Within r²SCAN, KCuFeF6 (Cc) is found to have a density of 3.29 g/cm³, an energy above competing phases of 29 meV/atom and a cohesive energy of 4.10 eV/atom.

LuAu2Al (Fm-3m) was studied in r²SCAN, where its density equals 13.21 g/cm³, its energy above competing phases equals 60 meV/atom, its cohesive energy equals 4.42 eV/atom and its states at Fermi level equals 0.40 per eV per atom.

Within r2SCAN+D4, PtXeF8 (P-1) is found to have a density of 5.22 g/cm³ and an energy above competing phases of 21 meV/atom.

Within r²SCAN, YFe2H6 (P4/nmm) is found to have a density of 4.85 g/cm³, an energy above competing phases of 165 meV/atom, a cohesive energy of 3.22 eV/atom and a states at Fermi level of 0.13 per eV per atom.

Within r²SCAN, Nb4Co7Ga2Ge2 (P-421m) is found to have a density of 8.81 g/cm³, an energy above competing phases of 90 meV/atom, a cohesive energy of 5.12 eV/atom and a states at Fermi level of 0.15 per eV per atom.

MgAlSiN3 (Cc) was studied in r²SCAN, where its density equals 3.19 g/cm³, its energy above competing phases equals 0 meV/atom and its cohesive energy equals 5.51 eV/atom.

Mn3PtB2 (Amm2) (no spin) was studied in r²SCAN, where its density equals 10.46 g/cm³, its cohesive energy equals 4.38 eV/atom and its states at Fermi level equals 1.03 per eV per atom.

Within r²SCAN, EuPtIn2 (Cmcm) is found to have a density of 10.18 g/cm³, an energy above competing phases of -29 meV/atom, a cohesive energy of 4.00 eV/atom and a states at Fermi level of 0.65 per eV per atom.